Simulation summary

| Crystal | Symmetry | Case | Method | Result |
|---|---|---|---|---|
| AlCaO6SrTa | I-4 | - | r2SCAN meta-GGA | density 6.26 g/cm³; decomposition energy ΔEd (compound minus competing phases) 17 meV/atom; cohesion energy 6.58 eV per atom |
| chalcopyrite In0.5Ga0.5Sb | - | - | r2SCAN meta-GGA | ΔHf -0.23 eV per atom |
| LaRhGe3 | Pm-3n | (111) surface | r2SCAN meta-GGA | E_surf 0.93 J m⁻² |
| BiAsO3 | Pna21 | - | r2SCAN meta-GGA | volume 17.1 Å^3/atom |
| Au4N7Ti10 | P-3m1 | nonmagnetic calculation | r2SCAN meta-GGA | volume 12.1 Å^3/atom |
| Si2SeS3 | I41/acd | - | r2SCAN meta-GGA | magnetization M 0.00 Bohr magnetons per atom |
| H2LiO4V | C2 | - | r2SCAN+rVV10 | volume 10.8 Å^3/atom |
| ordered HgTe0.25S0.75 | Pmn2_1 | - | r2SCAN+rVV10 | ΔHf -0.18 eV per atom |
| ZrPtAu2 | Pmmn | - | HSE06 hybrid DFT | theoretical band-gap energy 0.00 eV |
| Al2BaO6Zr(001) surface | P-1 | - | the study of adsorption in HSE06+D4 (starting from r2SCAN's structures) | F* adsorption energy ΔE_ads (hybrid DFT, HSE06+D4) 2.35 eV |
| AgF8YZr | C2/c | - | HSE06 hybrid DFT | theoretical Eg^dir 6.04 eV; theoretical band-gap energy (incl. SOC) 5.89 eV; density 5.13 g/cm³; decomposition energy ΔEd (compound minus competing phases) 15 meV/atom |
| AlCuTe3Zn | Cm | interstitial H | r2SCAN+rVV10, against HSE06's band edges | defect donor level below the conduction band edge 1.42 eV; acceptor ionisation energy (EA − EV) 0.37 eV; depth of the deepest CTL from the closest band edge 0.37 eV; formation energy of interstitial H⁺ with the Fermi level at the valence band maximum 1.29 eV |